| Crystal | Symmetry | Case | Method | Remark | Result |
|---|---|---|---|---|---|
| SnNaF2Br | #11 | - | DFT-PBEsol | - | lowest optical-branch frequency at the BZ center (negative for an imaginary mode) 47.64 cm^-1 |
| Al2PtCa | #160 | - | PET-MAD-S 1.6 (machine-learned potential) | without LO-TO splitting | highest phonon wavenumber at q = 0 (without LO–TO splitting) 358 cm^-1 |
| CuLaSe2 | #14 | - | r2SCANh | - | theoretical largest Eg near the Fermi energy 1.768 eV; theoretical energy gap between occupied and unoccupied states 1.768 eV |
| Sc5HfZn6 | - | (010) film, about 14 Å thick ({110} on the underlying cubic axes) | HSEsol | - | work function 3.92 eV |